Relaxed structures from a DFT study of these cases:
- a Se vacancy with added H near the interface of amorphous Al2O3 on monolayer WSe2
- a Se vacancy near the interface of amorphous Al2O3 on monolayer WSe2

They can include metastable forms and reference structures, such as a clean host or a free molecule. Learned potentials proposed many of the starting structures, and made any amorphous part.

A periodic cell (Al64H9O100Se31W16, charge -3), relaxed in HSE06+D3(BJ):
220
Lattice="13.1978 0 0 0 11.4296 0 0 0 19.3007" pbc="T T T"
Se 10.771 0.199 1.585
Se 0.951 0.206 1.655
Se 4.226 0.201 1.73
Se 2.549 3.083 1.701
Se 5.832 3.062 1.716
Se 9.094 3.095 1.727
Se 0.847 5.902 1.739
Se 4.182 5.915 1.725
Se 9.103 8.705 1.674
Se 2.513 8.764 1.731
Se 5.841 8.777 1.744
Se 7.563 0.201 1.785
Se 7.489 5.903 1.761
Se 10.791 5.896 1.801
Se 12.391 8.815 1.755
Se 12.362 3.018 1.869
W 9.31 10.537 3.326
W 12.451 10.877 3.294
W 10.568 1.978 3.361
W 0.965 2.059 3.359
W 4.186 2.125 3.373
W 7.487 2.193 3.401
W 5.816 4.949 3.39
W 9.138 4.935 3.423
W 2.523 4.974 3.38
W 12.435 4.96 3.434
W 0.859 7.812 3.373
W 4.176 7.812 3.373
W 7.489 7.82 3.397
W 10.693 7.811 3.388
W 2.544 10.69 3.36
W 5.86 10.679 3.39
H 10.778 0.134 4.181
Se 12.372 8.915 4.946
Se 0.872 0.223 5.011
Se 4.204 0.215 5.026
Se 7.649 0.187 4.958
Se 12.363 2.91 4.964
Se 2.541 3.071 5.028
Se 4.173 5.916 5.031
Se 7.472 5.902 5.038
Se 2.513 8.777 5
Se 5.806 8.771 5.022
Se 9.121 3.019 5.124
Se 5.806 3.06 5.058
Se 0.878 5.915 5.062
Se 10.789 5.918 5.057
Se 9.144 8.771 5.102
H 1.4 8.041 7.023
H 1.673 11.052 6.974
H 7.388 9.021 7.276
H 9.448 6.387 7.366
O 12.317 0.777 7.685
O 9.693 10.511 7.746
O 6.915 9.698 7.779
O 1.473 10.646 7.835
O 1.344 2.47 7.937
O 1.266 7.776 7.949
O 9.381 5.65 7.973
Al 10.614 0.617 8.081
O 6.784 6.29 8.145
O 4.155 7.699 8.081
O 9.097 1.354 8.235
O 6.979 3.599 8.303
Al 8.018 11.158 8.308
O 6.654 0.828 8.429
O 4.225 2.118 8.391
Al 12.914 2.379 8.415
O 11.577 3.41 8.403
O 11.971 6.182 8.406
Al 5.294 9.114 8.404
O 12.102 9.168 8.359
O 4.296 4.925 8.508
Al 5.29 3.499 8.646
O 4.24 10.508 8.619
Al 12.99 10.747 8.568
Al 12.819 7.576 8.684
Al 10.832 4.922 8.817
Al 7.866 5.135 8.797
Al 5.281 6.492 8.851
Al 5.042 0.631 8.979
Al 2.664 7.517 8.994
Al 10.526 9.649 9.013
Al 2.558 2.202 9.06
Al 8.107 2.48 9.062
Al 2.434 10.474 9.351
O 9.2 3.87 9.511
O 11.317 11.219 9.648
O 2.247 6.046 9.843
O 5.868 8.212 9.768
O 9.725 8.418 9.865
O 2.661 0.672 10.002
O 0.689 10.308 10.035
O 8.317 10.692 10.067
O 13.097 1.925 10.213
Al 3.537 4.802 10.167
O 2.831 8.86 10.174
O 2.411 3.379 10.415
O 0.071 7.621 10.445
O 5.208 3.574 10.492
O 4.848 6.109 10.614
O 5.048 0.82 10.726
O 7.699 1.957 10.677
O 7.521 5.204 10.653
O 10.545 5.673 10.653
Al 11.905 0.897 11.121
Al 0.935 6.161 11.086
Al 8.463 9.157 11.061
Al 9.14 4.579 11.2
O 13.178 4.645 11.234
Al 10.612 7.436 11.252
Al 13.121 9.389 11.345
Al 8.504 0.471 11.415
Al 5.676 7.837 11.435
Al 6.097 1.996 11.532
Al 0.83 2.993 11.454
Al 5.949 4.922 11.547
Al 3.463 0.796 11.639
O 10.189 1.097 11.633
O 11.405 9.025 11.701
O 8.995 7.644 11.929
Al 2.928 8.869 11.956
O 6.828 9.109 11.959
O 10.361 3.645 12.135
Al 11.634 4.904 12.135
O 12.565 11.008 12.227
O 9.01 10.265 12.444
O 3.546 10.541 12.365
O 7.007 0.586 12.54
O 1.816 1.163 12.524
O 1.932 6.362 12.46
O 1.253 9.039 12.517
O 12.494 2.019 12.627
O 6.528 3.467 12.619
O 6.353 6.541 12.592
O 11.582 6.652 12.629
O 4.306 7.975 12.57
O 4.238 2.067 12.772
O 1.716 3.622 13.018
O 4.438 4.942 12.974
Al 10.769 10.182 13.037
O 8.656 5.292 13.096
Al 8.012 6.924 13.097
Al 10.522 2.095 13.181
Al 0.265 0.683 13.443
Al 7.307 9.853 13.529
O 8.66 2.382 13.718
Al 2.555 5.266 13.672
Al 4.908 6.649 13.737
O 12.148 4.466 13.786
Al 2.668 2.138 13.855
Al 5.135 3.391 13.869
Al 7.905 3.956 13.899
O 10.729 0.255 14.016
Al 7.466 1.176 14.122
Al 3.881 10.565 14.094
Al 0.404 3.714 14.331
Al 11.726 7.252 14.256
O 7.811 8.221 14.279
O 10.899 8.874 14.346
Al 1.118 9.145 14.255
O 5.513 10.155 14.562
O 0.444 10.726 14.657
O 7.869 11.031 14.747
O 3.279 0.642 14.825
O 0.902 2.041 14.814
O 6.467 4.483 14.815
O 3.484 6.37 14.77
O 2.822 9.282 14.792
O 6.088 1.984 14.886
O 10.907 2.504 14.926
O 3.603 3.382 14.897
O 0.133 7.828 14.895
O 1.347 5.057 14.994
Al 11.143 4.237 15.276
O 11.012 6.117 15.428
O 5.75 7.156 15.363
Al 10.592 0.843 15.693
O 9.293 4.35 15.794
Al 7.477 7.834 16.005
Al 10.504 9.136 16.091
O 12.73 3.784 16.184
O 8.868 1.386 16.303
Al 4.326 6.616 16.272
Al 5.712 10.337 16.335
O 12.218 0.72 16.45
Al 6.541 4.875 16.512
O 9.334 7.895 16.458
O 9.874 10.673 16.51
Al 0.15 10.769 16.483
Al 8.179 11.091 16.496
Al 3.169 0.7 16.595
Al 0.284 2.055 16.644
Al 9.541 6.118 16.586
Al 2.975 9.148 16.614
Al 6.032 1.946 16.658
Al 3.553 3.646 16.656
Al 0.821 4.968 16.672
Al 0.137 7.988 16.733
O 7.663 6.181 16.757
O 12.101 9.254 16.832
O 7.116 9.402 16.757
Al 8.905 3.003 16.934
O 4.764 4.977 16.924
O 1.289 9.358 16.927
O 4.02 10.568 16.898
O 6.54 0.332 17.025
O 1.473 0.663 17.016
O 4.283 2.052 17.1
O 7.095 3.293 17.198
O 1.934 3.707 17.239
O 3.705 7.796 17.287
O 0.454 6.466 17.384
O 10.23 2.972 18.046
O 10.231 5.55 18.057
O 12.773 2.282 18.336
H 11.785 2.443 18.307
H 10.375 3.91 18.308
H 10.376 6.059 18.857
H 13.099 2.69 19.158

A periodic cell (Al64H9O100Se31W16, net moment 1 μB), relaxed in HSE06+D3(BJ):
220
Lattice="13.1978 0 0 0 11.4296 0 0 0 19.3007" pbc="T T T"
Se 7.49 0.946 1.519
Se 10.803 0.923 1.516
Se 9.172 9.457 1.518
Se 0.931 0.919 1.593
Se 4.207 0.93 1.581
Se 2.578 3.79 1.595
Se 5.889 3.775 1.602
Se 9.209 3.78 1.641
Se 4.229 6.617 1.577
Se 7.552 6.6 1.588
Se 0.904 6.652 1.633
Se 10.833 6.652 1.649
Se 2.555 9.501 1.583
Se 5.868 9.488 1.554
Se 12.47 9.546 1.597
Se 12.451 3.824 1.651
W 9.138 11.389 3.113
W 12.435 0.08 3.218
W 10.879 2.736 3.247
W 4.225 2.828 3.248
W 7.549 2.805 3.247
W 5.887 5.684 3.246
W 4.219 8.533 3.21
W 7.529 8.533 3.202
W 10.818 8.587 3.246
W 2.574 11.404 3.247
W 5.877 11.406 3.207
W 0.93 2.832 3.253
W 2.586 5.687 3.252
W 9.19 5.678 3.285
W 12.463 5.7 3.31
W 0.912 8.582 3.256
H 11.276 1.166 4.257
Se 5.868 9.493 4.839
Se 9.16 9.557 4.838
Se 0.9 0.943 4.894
Se 4.243 0.917 4.89
Se 7.577 0.89 4.86
Se 9.223 3.7 4.907
Se 12.473 3.734 4.931
Se 2.582 3.781 4.912
Se 5.891 3.771 4.895
Se 4.24 6.643 4.886
Se 0.941 6.665 4.901
Se 7.526 6.655 4.9
Se 10.813 6.689 4.935
Se 2.596 9.492 4.886
Se 12.434 9.606 4.882
H 1.323 7.402 7.048
H 1.649 11.113 7.097
H 9.463 6.224 7.433
O 12.244 0.588 7.688
H 7.369 8.494 7.774
O 6.894 9.336 7.828
O 9.642 10.281 7.805
O 1.409 10.527 7.819
O 1.322 2.225 7.928
O 9.378 5.421 7.944
O 1.252 7.584 8
O 4.144 7.486 8.123
Al 10.557 0.397 8.155
O 9.036 1.143 8.237
O 6.789 6.11 8.151
O 6.548 0.443 8.318
O 6.992 3.379 8.331
O 4.21 1.921 8.402
O 11.587 3.241 8.367
O 11.949 6.011 8.359
O 12.065 8.963 8.357
Al 7.958 10.874 8.389
Al 12.893 2.171 8.461
O 4.315 4.713 8.535
Al 5.239 8.915 8.506
O 4.155 10.29 8.609
Al 12.935 10.556 8.583
Al 5.299 3.28 8.71
Al 12.798 7.384 8.744
Al 10.842 4.741 8.842
Al 7.864 4.949 8.823
Al 5.285 6.285 8.9
Al 4.983 0.402 8.985
Al 2.536 2 9.078
Al 8.179 2.331 9.12
Al 2.655 7.309 9.052
Al 10.504 9.427 9.07
Al 2.377 10.27 9.362
O 9.233 3.699 9.549
O 11.292 11.011 9.677
O 5.842 7.992 9.836
O 2.24 5.83 9.88
O 9.692 8.193 9.902
O 2.633 0.465 10.014
O 0.652 10.072 10.023
O 8.289 10.464 10.121
O 13.074 1.717 10.232
Al 3.529 4.59 10.197
O 2.808 8.662 10.207
O 2.396 3.169 10.429
O 5.202 3.356 10.531
O 0.048 7.405 10.487
O 5.022 0.604 10.728
O 7.658 1.717 10.652
O 7.515 5.002 10.668
O 10.562 5.488 10.667
O 4.839 5.887 10.652
Al 0.934 5.951 11.134
Al 8.456 8.941 11.134
Al 11.886 0.703 11.166
Al 9.149 4.423 11.25
O 13.18 4.431 11.269
Al 10.614 7.232 11.301
Al 13.109 9.189 11.379
Al 8.48 0.261 11.456
Al 6.066 1.782 11.547
Al 0.829 2.772 11.499
Al 5.67 7.631 11.506
Al 5.94 4.718 11.585
Al 3.444 0.584 11.658
O 10.164 0.905 11.658
O 11.388 8.832 11.717
O 9.003 7.433 11.991
Al 2.92 8.656 11.996
O 6.824 8.895 12.024
O 10.356 3.452 12.166
Al 11.645 4.694 12.177
O 12.564 10.807 12.245
O 3.531 10.336 12.397
O 1.795 0.981 12.536
O 1.935 6.172 12.501
O 1.24 8.842 12.543
O 8.999 10.066 12.493
O 6.982 0.404 12.555
O 12.478 1.817 12.646
O 6.52 3.256 12.638
O 6.354 6.329 12.639
O 4.298 7.766 12.627
O 11.59 6.444 12.664
O 4.231 1.859 12.791
O 4.437 4.736 13.018
O 1.717 3.426 13.059
O 8.652 5.079 13.115
Al 10.756 9.975 13.074
Al 10.512 1.899 13.22
Al 8.012 6.717 13.157
Al 0.249 0.481 13.47
Al 7.288 9.627 13.603
Al 2.561 5.074 13.713
O 8.652 2.175 13.772
O 12.145 4.255 13.829
Al 4.917 6.434 13.796
Al 2.666 1.937 13.877
Al 5.121 3.184 13.903
Al 7.866 3.737 13.877
O 10.734 0.056 14.042
Al 7.433 0.975 14.138
Al 3.875 10.362 14.125
Al 11.736 7.047 14.29
O 7.812 8.008 14.345
Al 1.112 8.949 14.279
Al 0.412 3.524 14.366
O 10.905 8.666 14.374
O 5.504 9.942 14.607
O 0.428 10.525 14.694
O 3.259 0.441 14.85
O 0.868 1.836 14.842
O 6.478 4.283 14.843
O 3.494 6.162 14.828
O 2.81 9.084 14.829
O 7.85 10.845 14.783
O 6.067 1.786 14.916
O 3.589 3.179 14.938
O 0.142 7.626 14.932
O 10.909 2.296 14.978
O 1.339 4.875 15.031
Al 11.145 4.037 15.319
O 5.773 6.926 15.437
O 11.037 5.923 15.476
Al 10.568 0.623 15.721
O 9.342 4.162 15.899
Al 7.493 7.619 16.079
Al 10.498 8.924 16.114
O 12.743 3.581 16.239
Al 4.333 6.412 16.333
O 8.889 1.176 16.39
Al 5.701 10.136 16.38
O 12.177 0.488 16.52
Al 6.559 4.681 16.54
O 9.342 7.684 16.512
Al 0.132 10.549 16.515
O 9.857 10.454 16.531
Al 8.168 10.89 16.53
Al 3.146 0.509 16.617
Al 0.203 1.819 16.631
Al 2.966 8.948 16.643
Al 6.017 1.749 16.686
Al 3.561 3.471 16.697
Al 0.828 4.795 16.705
Al 9.582 5.913 16.658
Al 0.123 7.787 16.754
O 7.109 9.201 16.809
O 7.699 5.962 16.859
O 12.09 9.049 16.875
O 4.002 10.376 16.94
Al 8.905 2.8 16.981
O 4.789 4.778 16.978
O 1.28 9.15 16.984
O 6.529 0.136 17.069
O 1.443 0.483 17.055
O 4.266 1.857 17.14
O 7.094 3.086 17.233
O 3.684 7.594 17.338
O 1.984 3.641 17.354
O 0.316 6.252 17.452
O 10.18 2.838 18.172
O 10.389 5.457 18.151
H 11.286 5.79 18.229
H 11.738 2.322 18.33
O 12.728 2.122 18.381
H 10.352 3.793 18.353
H 13.123 2.824 18.91

A periodic cell (Al64H8O100Se32W16), relaxed in r2SCAN+rVV10:
220
Lattice="13.1978 0 0 0 11.4296 0 0 0 19.3007" pbc="T T T"
Se 1.556 1.904 1.531
Se 4.839 1.917 1.49
Se 8.149 1.919 1.489
Se 11.428 1.896 1.549
Se 3.189 4.761 1.503
Se 6.497 4.761 1.504
Se 13.085 4.779 1.547
Se 1.542 7.623 1.508
Se 4.854 7.608 1.479
Se 8.159 7.609 1.49
Se 11.44 7.626 1.515
Se 3.193 10.486 1.482
Se 6.498 10.481 1.462
Se 9.797 10.484 1.477
Se 13.091 10.497 1.495
Se 9.776 4.772 1.553
W 6.494 0.958 3.14
W 4.855 9.523 3.133
W 8.146 9.528 3.138
W 9.775 0.946 3.171
W 3.206 0.956 3.168
W 13.096 0.956 3.188
W 1.554 3.814 3.193
W 4.841 3.816 3.17
W 8.134 3.805 3.187
W 11.431 3.811 3.198
W 3.212 6.665 3.161
W 6.5 6.671 3.161
W 9.794 6.677 3.19
W 13.085 6.681 3.188
W 1.546 9.542 3.156
W 11.441 9.534 3.161
Se 1.556 1.901 4.849
Se 4.858 1.903 4.829
Se 8.125 1.89 4.841
Se 11.42 1.896 4.847
Se 6.485 4.771 4.841
Se 1.561 7.633 4.805
Se 4.859 7.631 4.817
Se 8.136 7.644 4.834
Se 3.217 10.471 4.812
Se 6.495 10.486 4.793
Se 9.782 10.47 4.812
Se 13.089 10.478 4.835
Se 3.203 4.77 4.851
Se 9.78 4.76 4.86
Se 13.092 4.767 4.86
Se 11.44 7.643 4.855
H 1.484 8.055 7.027
H 2.049 11.384 7.017
H 9.755 6.77 7.508
O 12.775 1.254 7.718
O 9.604 10.548 7.69
O 6.883 9.831 7.806
O 1.724 10.992 7.834
H 7.409 7.403 7.944
O 9.502 1.807 8
O 1.801 3.016 8.001
O 9.612 5.958 8.002
O 1.383 8.09 7.999
O 7.008 6.545 8.171
O 4.313 7.944 8.151
Al 11.14 1.749 8.312
O 7.226 3.865 8.293
O 12.272 9.538 8.294
Al 8.063 11.008 8.329
O 7.024 1.072 8.43
O 4.56 2.361 8.445
O 12.209 6.389 8.384
Al 0.224 2.758 8.532
O 11.811 3.503 8.488
Al 5.416 9.386 8.524
Al 13.188 11.103 8.531
O 4.576 5.197 8.597
Al 12.906 7.899 8.717
O 4.404 10.82 8.703
Al 5.56 3.766 8.781
Al 8.247 2.507 8.915
Al 11.048 5.17 8.923
Al 8.182 5.287 8.884
Al 10.678 10.127 8.925
Al 5.376 0.862 9.023
Al 5.437 6.788 9.005
Al 2.79 7.841 9.035
Al 2.922 2.514 9.17
Al 2.628 10.802 9.412
O 9.498 4.151 9.538
O 11.551 0.29 9.561
O 2.403 6.354 9.861
O 6.03 8.378 9.852
O 10.162 8.823 9.963
O 0.877 10.59 10.001
O 2.882 0.991 10.093
O 8.542 10.935 10.131
Al 3.688 5.155 10.236
O 3.021 9.155 10.229
O 0.251 2.269 10.282
O 2.733 3.676 10.537
O 0.16 7.911 10.486
O 7.996 2.221 10.639
O 5.581 3.778 10.572
O 7.766 5.497 10.663
O 10.833 5.962 10.698
O 5.033 6.309 10.724
O 5.339 1.079 10.765
Al 8.812 9.446 11.143
Al 12.206 1.225 11.176
Al 1.119 6.487 11.152
O 0.249 4.924 11.298
Al 9.408 4.857 11.259
Al 10.981 7.771 11.31
Al 8.783 0.761 11.44
Al 0.172 9.756 11.414
Al 6.406 2.289 11.554
Al 1.141 3.276 11.591
Al 6.2 5.181 11.635
Al 5.97 8.162 11.563
Al 3.751 1.086 11.709
O 10.477 1.373 11.701
O 11.705 9.362 11.908
O 9.315 7.912 11.962
Al 3.183 9.131 12.02
O 7.132 9.402 12.023
O 10.639 3.917 12.18
Al 11.906 5.182 12.212
O 12.942 11.376 12.224
O 3.801 10.822 12.426
O 2.211 6.681 12.476
O 9.276 10.555 12.543
O 7.299 0.912 12.573
O 2.093 1.513 12.595
O 1.503 9.331 12.566
O 12.774 2.348 12.691
O 6.836 3.751 12.697
O 6.649 6.829 12.651
O 11.894 6.937 12.695
O 4.582 8.265 12.661
O 4.524 2.353 12.847
O 2.005 3.959 13.125
O 4.737 5.226 13.076
O 8.948 5.564 13.127
Al 8.327 7.211 13.153
Al 10.987 10.444 13.189
Al 10.807 2.383 13.26
Al 0.543 0.994 13.509
Al 7.602 10.125 13.617
Al 2.824 5.605 13.737
O 8.957 2.668 13.821
Al 5.216 6.928 13.833
Al 2.964 2.442 13.944
O 12.418 4.758 13.865
Al 5.423 3.669 13.957
Al 8.189 4.244 13.966
O 11.05 0.541 14.107
Al 7.731 1.47 14.17
Al 4.156 10.846 14.158
Al 12.008 7.547 14.331
Al 1.377 9.452 14.31
Al 0.688 4.042 14.427
O 8.11 8.488 14.363
O 11.145 9.143 14.476
O 5.792 10.43 14.636
O 0.698 11.031 14.742
O 3.769 6.684 14.846
O 8.147 11.336 14.824
O 3.546 0.925 14.902
O 1.166 2.354 14.904
O 6.768 4.783 14.905
O 3.08 9.575 14.867
O 6.362 2.271 14.967
O 11.201 2.791 15.022
O 3.887 3.67 15.001
O 0.414 8.131 14.987
O 1.614 5.412 15.08
Al 11.417 4.535 15.357
O 11.296 6.418 15.508
O 6.051 7.429 15.479
Al 10.868 1.131 15.79
O 9.586 4.653 15.909
Al 7.771 8.108 16.112
Al 10.774 9.415 16.215
O 13.012 4.104 16.276
O 9.171 1.677 16.438
Al 4.599 6.906 16.366
Al 5.985 10.622 16.416
O 12.475 1.015 16.599
Al 6.826 5.174 16.607
O 9.607 8.183 16.589
O 10.147 10.96 16.602
Al 0.419 11.062 16.582
Al 8.453 11.386 16.58
Al 3.439 0.989 16.674
Al 6.298 2.235 16.74
Al 0.527 2.347 16.701
Al 9.855 6.414 16.701
Al 3.242 9.436 16.685
Al 3.831 3.953 16.756
Al 1.097 5.306 16.754
Al 0.405 8.295 16.817
O 7.394 9.688 16.842
O 7.973 6.452 16.92
Al 9.171 3.3 17.029
O 5.049 5.275 17.027
O 12.371 9.555 16.954
O 1.563 9.657 17.045
O 4.292 10.853 16.988
O 6.811 0.621 17.119
O 1.738 0.978 17.116
O 4.548 2.344 17.199
O 7.363 3.579 17.297
O 2.225 4.091 17.377
O 3.93 8.066 17.387
O 0.576 6.753 17.519
O 10.472 3.366 18.191
O 10.728 5.971 18.165
H 11.641 6.288 18.187
O 13.04 2.693 18.43
H 12.042 2.867 18.357
H 10.665 4.327 18.357
H 0.215 3.444 18.919

A periodic cell (Al64H9O100Se32W16, charge -1), relaxed in r2SCAN+rVV10:
221
Lattice="13.1978 0 0 0 11.4296 0 0 0 19.3007" pbc="T T T"
Se 0.294 0.659 1.525
Se 3.571 0.681 1.49
Se 6.875 0.691 1.478
Se 10.186 0.69 1.486
Se 1.923 3.54 1.505
Se 5.225 3.534 1.49
Se 8.53 3.546 1.506
Se 0.263 6.394 1.506
Se 3.569 6.38 1.475
Se 6.878 6.383 1.477
Se 10.166 6.417 1.534
Se 1.921 9.249 1.489
Se 8.531 9.25 1.466
Se 5.221 9.253 1.466
Se 11.822 9.25 1.488
Se 11.82 3.575 1.569
W 3.581 8.284 3.136
W 6.873 8.298 3.129
W 5.227 11.156 3.145
W 8.522 11.151 3.134
W 0.292 2.584 3.181
W 3.577 2.585 3.164
W 6.878 2.588 3.159
W 10.169 2.583 3.177
W 1.925 5.446 3.164
W 5.223 5.443 3.151
W 8.518 5.449 3.174
W 11.823 5.475 3.197
W 0.27 8.297 3.162
W 10.169 8.319 3.168
W 1.942 11.148 3.169
W 11.829 11.147 3.158
Se 0.286 0.67 4.828
Se 3.592 0.679 4.831
Se 6.879 0.674 4.815
Se 10.166 0.654 4.804
Se 1.936 3.546 4.842
Se 5.23 3.542 4.827
Se 8.52 3.538 4.841
Se 11.832 3.548 4.838
Se 0.285 6.402 4.848
Se 3.58 6.391 4.821
Se 6.864 6.408 4.821
Se 10.159 6.424 4.847
Se 1.94 9.229 4.811
Se 5.223 9.244 4.798
Se 8.505 9.255 4.806
Se 11.821 9.258 4.835
H 10.225 2.561 6.516
H 1.77 11.361 7.126
H 1.451 8.309 7.174
H 9.588 6.38 7.545
H 7.499 8.87 7.528
O 6.88 9.584 7.748
O 9.501 9.998 7.692
O 12.364 0.859 7.826
Al 10.802 1.819 7.775
O 1.533 10.724 7.811
O 1.572 2.388 7.982
O 9.537 5.53 7.992
O 1.38 7.743 7.959
O 4.288 7.569 8.081
O 6.92 6.093 8.153
O 12.223 9.097 8.183
O 7.124 3.414 8.296
O 12.155 6.047 8.333
O 4.426 1.985 8.419
Al 8.238 10.952 8.413
O 6.901 0.718 8.478
O 9.377 1.089 8.468
O 11.743 3.256 8.485
Al 5.361 9.001 8.492
Al 13.194 2.269 8.606
O 4.42 4.798 8.564
O 4.348 10.437 8.605
Al 12.995 10.713 8.619
Al 5.448 3.393 8.738
Al 12.888 7.523 8.678
Al 8.021 4.94 8.815
Al 10.99 4.865 8.887
Al 5.434 6.373 8.898
Al 10.641 9.634 8.914
Al 5.257 0.503 9.009
Al 2.784 7.431 8.994
Al 2.78 2.101 9.136
Al 8.184 2.208 9.082
Al 2.528 10.399 9.348
O 9.357 3.681 9.479
O 2.322 5.97 9.831
O 5.995 8.053 9.805
O 11.595 10.917 9.81
O 10.081 8.366 9.971
O 0.85 10.095 9.974
O 2.795 0.569 10.063
Al 3.621 4.751 10.214
O 3.022 8.762 10.173
O 8.438 10.524 10.177
O 0.093 1.792 10.322
O 2.583 3.281 10.478
O 0.05 7.484 10.47
O 5.413 3.41 10.552
O 7.694 5.04 10.671
O 10.732 5.518 10.658
O 4.987 5.961 10.667
O 5.221 0.667 10.754
O 7.859 1.831 10.759
Al 12.049 0.678 11.136
Al 1.021 6.058 11.112
Al 8.711 9.002 11.132
Al 9.315 4.394 11.199
O 0.14 4.489 11.273
Al 10.892 7.338 11.304
Al 0.064 9.338 11.389
Al 8.668 0.334 11.483
Al 5.865 7.697 11.494
Al 6.245 1.855 11.606
Al 1.012 2.839 11.573
Al 6.116 4.774 11.595
Al 3.639 0.657 11.687
O 10.365 0.923 11.728
O 9.227 7.472 11.964
Al 3.115 8.743 11.963
O 7.036 8.925 12.025
O 11.633 8.893 11.981
O 10.531 3.474 12.153
Al 11.799 4.734 12.192
O 12.889 10.938 12.227
O 2.099 6.215 12.446
O 3.726 10.409 12.415
O 1.435 8.892 12.52
O 7.164 0.437 12.611
O 2.014 1.069 12.586
O 6.545 6.385 12.641
O 4.481 7.839 12.62
O 9.163 10.098 12.562
O 12.68 1.917 12.736
O 6.705 3.334 12.688
O 11.781 6.474 12.679
O 4.446 1.927 12.826
O 1.909 3.504 13.097
O 4.612 4.809 13.053
O 8.857 5.131 13.149
Al 8.224 6.771 13.141
Al 10.731 1.944 13.247
Al 10.859 9.968 13.219
Al 0.457 0.551 13.489
Al 7.504 9.68 13.602
Al 2.724 5.163 13.706
O 8.846 2.224 13.808
Al 5.102 6.516 13.802
Al 2.872 2.005 13.931
Al 8.069 3.798 13.92
O 12.303 4.309 13.851
Al 5.321 3.261 13.951
O 10.951 0.07 14.119
Al 4.068 10.412 14.146
Al 7.634 1.017 14.19
Al 11.896 7.106 14.306
Al 1.292 9.011 14.26
Al 0.579 3.581 14.383
O 8.022 8.042 14.367
O 11.014 8.681 14.506
O 5.692 9.978 14.637
O 0.622 10.587 14.727
O 3.659 6.255 14.831
O 2.988 9.139 14.846
O 8.049 10.876 14.835
O 3.465 0.493 14.892
O 1.096 1.913 14.9
O 6.667 4.333 14.898
O 0.313 7.7 14.943
O 6.26 1.829 14.967
O 11.091 2.341 15.021
O 3.794 3.234 14.988
O 1.507 4.957 15.037
Al 11.317 4.09 15.349
O 11.2 5.977 15.492
O 5.953 6.988 15.457
Al 10.767 0.678 15.786
O 9.506 4.204 15.933
Al 7.676 7.658 16.105
Al 10.671 8.963 16.239
O 12.919 3.651 16.255
Al 4.506 6.466 16.343
O 9.059 1.223 16.422
Al 5.886 10.169 16.412
O 12.381 0.563 16.583
Al 6.736 4.722 16.596
O 9.512 7.728 16.628
O 10.046 10.51 16.635
Al 0.331 10.613 16.556
Al 8.351 10.929 16.585
Al 3.345 0.549 16.664
Al 6.202 1.786 16.736
Al 0.427 1.896 16.668
Al 3.746 3.517 16.743
Al 1.006 4.86 16.71
Al 9.768 5.955 16.69
Al 3.15 8.992 16.659
Al 0.315 7.853 16.769
O 7.878 6.002 16.91
O 12.284 9.11 16.942
O 7.291 9.233 16.85
Al 9.079 2.844 17.024
O 4.961 4.837 17.013
O 1.473 9.208 17.02
O 4.191 10.412 16.981
O 6.708 0.17 17.117
O 1.644 0.534 17.104
O 4.452 1.905 17.198
O 7.268 3.129 17.296
O 2.149 3.681 17.361
O 3.856 7.634 17.369
O 0.498 6.314 17.469
O 10.676 5.455 18.118
O 10.37 2.869 18.201
H 11.578 5.801 18.164
O 12.972 2.249 18.4
H 11.975 2.43 18.362
H 10.574 3.828 18.363
H 0.195 2.947 18.92
